Calculated properties

## AlSiY, (110)-cut slab, ~7 Å thick, indexed on the ordered crystal's axes, outermost Al replaced by Ga
r2SCAN meta-GGA results
DOS within ~0.2 eV of EF: 0.395 states/eV per atom

## CoMo4Nb5(1 1 0) surface (P4/mmm, no. 123), 9.0 Å thick film
GGA-PBEsol results
DOS within ~0.2 eV of EF: 0.911 states/eV per atom
spin polarization around the Fermi energy: -0.69 %
maximum spin magnetic moment on a single atom: 0.907 μ_B

## N4Sc4Ti(1 0 0) surface (I4/m, no. 87), 7.0 Å thick film
r2SCAN meta-GGA results
DOS within ~0.2 eV of EF: 0.517 states/eV per atom

## LaAlSi2 (P-3m1), (11-20) surface, 10.4 Å film
rev-vdW-DF2 results
DOS within ~0.2 eV of EF: 0.327 states/eV per atom

## Ba3Ca(11-20) surface (P-6m2, no. 187), 6.3 Å thick film
GGA-PBEsol results
remark: doubtful: a label or description may not fit the structure that was computed
DOS within ~0.2 eV of EF: 1.638 states/eV per atom

## Ir2La5Zn5(1 0 0) surface (C2/m, no. 12), 17.2 Å thick film
HSE12s results
DOS within ~0.2 eV of EF: 0.742 states/eV per atom

## GeNiTa(0 1 0) surface (Pnma, no. 62), 5.6 Å thick film
r2SCAN+rVV10 results
DOS within ~0.2 eV of EF: 0.676 states/eV per atom

## La6PtSe5(0 1 0) surface (C2/m, no. 12), 6.4 Å thick film
GGA-PBEsol results
DOS within ~0.2 eV of EF: 1.012 states/eV per atom

## GaO2Pd (R-3m, no. 166)
GGA-PBEsol results
DOS within ~0.2 eV of EF: 0.121 states/eV per atom
G_Hill: 76.67 GPa
polycrystalline Young's modulus (Hill): 202.4 GPa
elastic modulus C11: 275.9 GPa
elastic modulus C12: 110.7 GPa
elastic modulus C13: 103.2 GPa

## AuPt (Cmmm, no. 65)
vdW-DF3-opt1 results
DOS within ~0.2 eV of EF: 0.586 states/eV per atom
Fermi-surface average of vF: 6.821 10⁵ m/s

## BaH4Ti(11-20) surface (R-3m, no. 166), 6.9 Å thick film
GGA-PBEsol results
DOS within ~0.2 eV of EF: 0.411 states/eV per atom

## SrNiIn4 (Cmcm), (110) surface, 4.3 Å film
SOGGA results
remark: doubtful
DOS within ~0.2 eV of EF: 0.743 states/eV per atom

## GaNi4Ta(0 1 0) surface (C2/m, no. 12), 15.5 Å thick film
r2SCAN+rVV10 results
DOS within ~0.2 eV of EF: 0.634 states/eV per atom

## Al5NbNi4 (P4/mmm, no. 123)
MS0 results
DOS within ~0.2 eV of EF: 0.380 states/eV per atom

## CoSi2TaZr(1 0 0) surface (I-4m2, no. 119), 7.5 Å thick film
HSE12s results
DOS within ~0.2 eV of EF: 0.368 states/eV per atom
spin polarization around the Fermi energy: 21.79 %
maximum spin magnetic moment on a single atom: 1.999 μ_B

## Ba2Pd6GaAs (R-3m)
r2SCAN+SOC results
DOS within ~0.2 eV of EF: 0.300 states/eV per atom

## Mg3Y3Cu2Ga (P-62m)
r2SCAN+D3(BJ)-ATM results
remark: doubtful
DOS within ~0.2 eV of EF: 0.613 states/eV per atom

## Ba2Bi(1 0 0) surface (I4/mmm, no. 139), 10.4 Å thick film
GGA-PBEsol results
DOS within ~0.2 eV of EF: 0.719 states/eV per atom

## Mg2TiAu3 (P4/mmm), (110) surface, 4.5 Å film
r2SCAN meta-GGA results
DOS within ~0.2 eV of EF: 0.621 states/eV per atom
spin polarization around the Fermi energy: 6.30 %
maximum spin magnetic moment on a single atom: 1.372 μ_B

## CaY2Ru (P4/mmm)
GGA-PBEsol results
DOS within ~0.2 eV of EF: 0.731 states/eV per atom
G_Hill: 23.81 GPa
polycrystalline Young's modulus (Hill): 61.41 GPa
elastic modulus C11: 132.2 GPa
elastic modulus C12: 11.45 GPa
elastic modulus C13: 24.01 GPa

## AuHf (P4/nmm)
r2SCAN meta-GGA results
DOS within ~0.2 eV of EF: 0.459 states/eV per atom
Fermi-surface average of vF: 5.283 10⁵ m/s

## Ge4Ir2Pt (C2/m, no. 12)
r2SCAN meta-GGA results
DOS within ~0.2 eV of EF: 0.257 states/eV per atom

## Y3Ru2Au (P4/mmm), (110) surface, 12.0 Å film
rev-vdW-DF2 results
remark: doubtful
DOS within ~0.2 eV of EF: 0.699 states/eV per atom

## BaCaZn(1 0 0) surface (I4mm, no. 107), 13.5 Å thick film
GGA-PBEsol results
DOS within ~0.2 eV of EF: 1.004 states/eV per atom

## AgPt8(1 0 0) surface (I4/mmm, no. 139), 10.1 Å thick film
GGA-PBEsol results
DOS within ~0.2 eV of EF: 1.203 states/eV per atom

## MgAgCu2 (I4/mmm), (100) surface, 9.6 Å film
DFT-LDA results
DOS within ~0.2 eV of EF: 0.422 states/eV per atom

## Al5Cu4Rh (P4/m, no. 83)
r2SCAN meta-GGA results
DOS within ~0.2 eV of EF: 0.229 states/eV per atom

## MnP-type tungsten monophosphide(0 1 0) surface (Pnma, no. 62), 4.8 Å thick film
rMS-RPBEl results
DOS within ~0.2 eV of EF: 0.527 states/eV per atom

## MoNb2V(1 1 0) surface (Fm-3m, no. 225), 11.2 Å thick film
HSE06 hybrid DFT results
DOS within ~0.2 eV of EF: 0.931 states/eV per atom

## Mo3NbTi2 (Amm2, no. 38)
HISS results
DOS within ~0.2 eV of EF: 0.611 states/eV per atom

## FeGeHf(1 0 0) surface (I4/mmm, no. 139), 3.7 Å thick film
r2SCAN meta-GGA results
DOS within ~0.2 eV of EF: 0.921 states/eV per atom
spin polarization around the Fermi energy: -31.05 %
maximum spin magnetic moment on a single atom: 2.273 μ_B

## CoGeSc, (10-10)-cut slab, ~11 Å thick, indexed on the ordered crystal's axes, outermost Sc replaced by Ti
DFT-LDA results
DOS within ~0.2 eV of EF: 0.899 states/eV per atom
spin polarization around the Fermi energy: -0.84 %
maximum spin magnetic moment on a single atom: 0.162 μ_B